Formula  Space group  Method  Calculated density [g/cm^3]
La2InGaSe5  Cmc21  r2SCAN+rVV10  5.63
Mg₂RhBi₂  I4₁/amd  r2SCAN+rVV10  7.81